Computed values

compound	case	method	remark	defect level (0/-2) above EV of a-InGaZnO4 [eV]
O interstitial near the amorphous SiO2/amorphous InGaZnO4 interface	3.2 Å into the amorphous InGaZnO4 from interface 2, bonded to 2 In + 1 O at charge +1, bonded to 3 In + 1 Zn at charge -2	HISS	one site in one model; the glass itself may hold the carrier; includes a wider rearrangement of the stack; the same calculation in HSE06 missed its lab check	2.88